Computed values

Q: What does r2SCAN give for interstitial C at the (8 -9 1 5)/(4 -3 -1 -15) asymmetric grain boundary (86°) of hcp Ru (number 80 of 84 candidate sites, most stable first, ranked by a machine-learned force field, solute areal density 0.97 nm⁻²) (remark: not checked against measurements)?
A: The segregation energy relative to the most stable bulk Ru site (negative = bound) is 0.80 eV.